Computed values

| crystal | space group | functional | DOS effective mass md* of the conduction band [m_0] | effective DOS Nc (T = 300 K) [cm⁻³] | splitting between the lowest CB and the next like-spin CB [eV] | energy distance to the bottom of the conduction band of opposite spin [eV] | hole DOS effective mass [m_0] | 300 K effective density of valence-band states NV [cm⁻³] |
|---|---|---|---|---|---|---|---|---|
| trigonal Br6 In1 Pa1 Tl1 | No. 163 | r²SCAN+rVV10 | 13 | 1.2e+21 | 0.00 | 0.42 | 21 | 2.4e+21 |